DFT results

Calculations on KLaPuBr6 in P-31c with HSE06 yield a theoretical E_g (direct) of 1.54 eV.
With r2SCAN+rVV10, we obtain for triclinic C₁₄H₁₂INTe in P1̄, triclinic a theoretical E_g (direct) of 2.28 eV and a theoretical band-gap energy (incl. SOC) of 2.21 eV.
Calculations on monoclinic La2 Mg1 O6 Pd1 in P2₁/c, monoclinic with HSE06 yield a theoretical E_g (direct) of 3.42 eV and a theoretical band-gap energy (incl. SOC) of 3.38 eV.
Calculations on MgCrO4 in Cmcm with HSE06 yield a theoretical E_g (direct) of 3.88 eV and a theoretical band-gap energy (incl. SOC) of 3.78 eV.
With HSE06, we obtain for triclinic K2 Li1 Np3 S8 in P1, triclinic a theoretical E_g (direct) of 1.61 eV.
With HSE06, we obtain for monoclinic Br4 Mg1 Sr1 in P2/m, monoclinic a theoretical E_g (direct) of 4.86 eV and a theoretical band-gap energy (incl. SOC) of 4.77 eV.
With HSE06, we obtain for orthorhombic Ba1 Li1 Sc1 Se3 in Cmcm, orthorhombic a theoretical E_g (direct) of 2.20 eV, a theoretical band-gap energy (incl. SOC) of 1.84 eV and a theoretical SOC-corrected minimum direct gap of 2.15 eV.
With HSE06, we obtain for orthorhombic N3 Os1 Sr3 in Cmcm, orthorhombic a theoretical E_g (direct) of 0.55 eV.